DFT results

crystal  case  theory  remark  result
a-InGaO (In:Ga = 2:1)  In atom (bonded to 5 O; 3.86 Å from the defect) at an O vacancy (charge 0; the missing O was bonded to 2 In and 1 Ga; nearest metals In at 1.9 Å, In at 2.1 Å, Ga at 2.2 Å, In at 3.6 Å and In at 3.6 Å)  r2SCAN meta-GGA  such values missed their lab check, which had only other elements; a learned potential made the glass; it may ionize in a larger cell  ¹¹⁵In quadrupole coupling C_Q (eQV_zz/h) -181 MHz; electric field gradient asymmetry parameter 0.68
non-crystalline In–Ga–Zn oxide with [In]:[Ga]:[Zn] = 2:1:3  In atom (bonded to 5 O at 2.04 to 2.28 Å), pristine, quenched model 3  r2SCAN with semicore states  such values missed their lab check, which had only other elements; a learned potential made the glass  ¹¹⁵In quadrupole coupling C_Q (eQV_zz/h) -233 MHz